When NaBiZrTiO6 (space group Cm) is calculated with PBE, the mean nearest-neighbour distance of Ti is 1.717 angstrom and the mean nearest-neighbour distance of Zr is 1.917 angstrom.